First-principles data

Compound  Space group  System  Theory  Result
trigonal Cu<sub>2</sub>FeGaO<sub>4</sub>  No. 164  -  r2SCAN+U shifted to the HSE06 gap  ordinary refractive index at 589 nm 3.11; refractive index along the c axis at 589 nm 2.83
tetragonal ZnMnSnO<sub>4</sub>  No. 91  119Sn Mössbauer parameters  r2SCAN meta-GGA  isomeric shift of Sn referred to CaSnO<sub>3</sub> or SnO<sub>2</sub> 0.67 mm/s; Sn quadrupole splitting 0.02 mm/s; V<sub>zz</sub> at the Sn nucleus -0.173 ×10²¹ V/m²; EFG asymmetry (Sn) 0.80
orthorhombic ScTi<sub>2</sub>Sn  No. 63  -  r2SCAN meta-GGA  C44 55.3 GPa; C55 96.4 GPa; C66 57.9 GPa
rhombohedral CaGeO<sub>3</sub>  No. 148  -  HSE06 hybrid DFT  computed E<sub>g</sub> 5.78 eV
monoclinic La<sub>2</sub>Mg<sub>3</sub>Cu<sub>2</sub>  No. 12  -  r2SCAN meta-GGA  DOS at E<sub>F</sub> 0.50 per eV per atom
orthorhombic LiPaVS<sub>4</sub>  No. 74  -  HSE06 hybrid DFT  computed minimum direct band gap 1.89 eV; computed band-gap energy (incl. SOC) 1.67 eV
ZrIrIn  Pnma  -  r2SCAN meta-GGA  worst-axis ρ<sub>0λ</sub> 25.3 ×10⁻¹⁶ Ω m²
orthorhombic CoTa<sub>2</sub>Se<sub>5</sub>  No. 63  -  r2SCAN+rVV10  Co 3d PDOS per atom integrated over occupied states 7.7; occupied Co 3d band centre relative to E<sub>F</sub> -2.26 eV; Ta 5d PDOS per atom integrated over occupied states 3.8; Se 4p PDOS per atom integrated over occupied states 4.4; occupied Se 4p band centre relative to E<sub>F</sub> -3.41 eV
monoclinic Na<sub>3</sub>Fe<sub>2</sub>PdO<sub>6</sub>  No. 12  -  r2SCAN+U  conduction-band effective mass 18.00 m_0
orthorhombic PuI<sub>3</sub>  No. 63  -  r2SCAN+rVV10  average partial charge on plutonium by Bader partitioning 1.75 e; average partial charge on iodine by Bader partitioning -0.58 e
tetragonal Ag<sub>3</sub>NpF<sub>8</sub>  No. 139  -  r2SCAN+U  C<sub>abs</sub>/V of a small sphere in water (400–700 nm) 1.9 μm²/μm³; C<sub>abs</sub>/V of a small sphere in water (700–1350 nm) 1.0 μm²/μm³
orthorhombic Sr<sub>4</sub>AuGa<sub>3</sub>  No. 25  -  r2SCAN meta-GGA  plasma frequency 2.82 eV; square root of the mean-square Fermi velocity 3.45 ×10⁵ m/s; resistivity–mean free path product (ρλ) 22.8 ×10⁻¹⁶ Ω m²; minimum plasma energy ħω_p 1.48 eV; maximum plasma energy ħω_p 3.52 eV; ρλ product along the best axis 15.2 ×10⁻¹⁶ Ω m²